DFT results

rutile-type rhodium(IV) oxide, antimony on the rhodium site, substitution level 1/8 by PET-MAD-S 1.6 (machine-learned potential) -> substitutional energy -1.98 eV
C$_2$HfSi(11$\bar{2}$0) [P3m1, #156], 8.2 Å thick film by DFT (PBE) -> ionization potential (IP) 3.37 eV